DFT results

magnesium thioaluminate (MgAl2S4) (space group R-3m, rhombohedral), (0001)-oriented surface, S termination above Al, from the bulk band edges by r2SCAN+rVV10 -> VBM depth below vacuum 5.61 eV